Calculated properties

Ga<sub>2</sub>SnBi<sub>2</sub> (I4/mmm), Sb atom occupying a Bi lattice site (SbBi), 1 of 10 replaced
functional: LDA
substitution energy: 0.06 eV

SiO<sub>2</sub> (silicon(IV) oxide) (P1), Sb atom occupying a Si lattice site (SbSi) (site 1 of 4), 1 of 16 replaced
functional: SevenNet-l3i5+D3(BJ) (machine-learned potential)
remark: doubtful: the cell isn't fully relaxed
substitution energy: 5.93 eV

Al<sub>2</sub>PBi (I-42d), O atom occupying a P lattice site (OP), 1 of 8 replaced
functional: MACE-MPA-0 (machine-learned potential)
substitution energy: -2.04 eV

Cd<sub>2</sub>HgZn<sub>3</sub>Se<sub>6</sub> (Cm), Bi atom occupying a Se lattice site (BiSe) (next to 1 Cd, 2 Hg and 1 Zn), 1 of 18 replaced
functional: HSE06
substitution energy: 2.55 eV

LuBiO4 (C2/c), S substituting for O (3-fold site), 1 in 16
functional: r²SCAN
substitution energy: 3.21 eV

Pt<sub>7</sub>Cu (Fm-3m), Cd atom occupying a Cu lattice site (CdCu), 1 of 4 replaced
functional: r²SCAN
substitution energy: -0.61 eV

orthorhombic cadmium metastannate, Bi atom occupying a Cd lattice site (BiCd), 1 of 8 replaced
functional: r²SCAN
remark: doubtful
substitution energy: 1.50 eV

LaPd<sub>2</sub>Al<sub>4</sub>Si (P4/nmm), Sn atom occupying a Si lattice site (SnSi), 1 of 4 replaced
functional: PBEsol
substitution energy: 0.51 eV

AgSn<sub>2</sub>As<sub>3</sub> (Cc), Ge atom occupying an As lattice site (GeAs) (site 1 of 3), 1 of 18 replaced
functional: SCAN+rVV10
remark: doubtful: it includes the strain energy of another functional's geometry
substitution energy: 0.40 eV

chalcopyrite CuBSe<sub>2</sub> (I-42d), Ru atom occupying a Cu lattice site (RuCu), 1 of 8 replaced
functional: SevenNet-0+D3(BJ) (machine-learned potential)
substitution energy: 1.27 eV

In<sub>3</sub>Al<sub>2</sub>As<sub>4</sub>Sb (C2), Zn atom occupying an Al lattice site (ZnAl) (next to 4 As), 1 of 6 replaced
functional: SCAN+rVV10
remark: doubtful: it includes the strain energy of another functional's geometry
substitution energy: 1.07 eV

cinnabar mercury(II) telluride, Pt atom occupying a Hg lattice site (PtHg), 1 of 12 replaced
functional: PBEsol
remark: doubtful: this method may have relaxed the cell to another structure than the given one
substitution energy: 0.13 eV

BaPd<sub>5</sub> (P6/mmm), Cd atom occupying a Pd lattice site (CdPd) (6-fold site), 1 of 30 replaced
functional: r2SCAN+SOC
remark: doubtful: it includes the strain energy of another functional's geometry
substitution energy: -0.76 eV

Nb<sub>3</sub>Te<sub>4</sub> (P6<sub>3</sub>/m), Se atom occupying a Te lattice site (SeTe) (6-fold site), 1 of 16 replaced
functional: PET-OMat-S (machine-learned potential)
substitution energy: -0.46 eV

α-PbO2-type SnO2 (Pbcn), Cu substituting for Sn, 1 in 16
functional: MACE-MPA-0 (machine-learned potential)
substitution energy: 5.02 eV

Ta<sub>2</sub>NbW<sub>4</sub> (Cm), Hf atom occupying a Ta lattice site (HfTa) (8-fold site), 1 of 8 replaced
functional: HSE06
remark: doubtful: it includes the strain energy of another functional's geometry
substitution energy: 0.95 eV